Calculated properties

When Hf3Se4 (space group C2/m, No. 12) is calculated with SCAN+rVV10, the calculated VBM–CBM gap is 0.00 eV.